crystal  space group  theory  result
RhPt4Cu3  I4/mmm  r2SCAN  interband ε2 (0.5 eV) 159; interband ε2 (0.75 eV) 94; interband ε2 (1 eV) 95; interband ε2 (1.25 eV) 52; interband ε2 (1.5 eV) 38; interband ε2 (2 eV) 25
Ni₇Ir  Fm3̄m, No. 225  r2SCAN  interband ε2 (0.5 eV) 115; interband ε2 (0.75 eV) 62; interband ε2 (1 eV) 44; interband ε2 (1.25 eV) 40; interband ε2 (1.5 eV) 34; interband ε2 (2 eV) 27
SrGaGe  P63/mmc  r2SCAN  interband ε2 (3 eV) 16; interband ε2 (5 eV) 7.0
YAu6Zn6  P6/mmm  r2SCAN  interband ε2 (3 eV) 11; interband ε2 (5 eV) 5.4
YB  R-3m  r²SCAN+rVV10  interband ε2 (0.5 eV) 63; interband ε2 (0.75 eV) 16; interband ε2 (1 eV) 11; interband ε2 (1.25 eV) 12; interband ε2 (1.5 eV) 15; interband ε2 (2 eV) 9.9
MgIr₄B₄  P4₂/n, No. 86  r2SCAN  interband ε2 (0.5 eV) 11; interband ε2 (0.75 eV) 7.7; interband ε2 (1 eV) 11; interband ε2 (1.25 eV) 19; interband ε2 (1.5 eV) 18; interband ε2 (2 eV) 14
Nb2CoAl3  P63/mmc  r2SCAN  interband ε2 (0.5 eV) 64; interband ε2 (0.75 eV) 49; interband ε2 (1 eV) 44; interband ε2 (1.25 eV) 34; interband ε2 (1.5 eV) 28; interband ε2 (2 eV) 23
Ba₂PdAuBi₂  P6̄m2, No. 187  r²SCAN+rVV10  interband ε2 (3 eV) 8.5; interband ε2 (5 eV) 5.9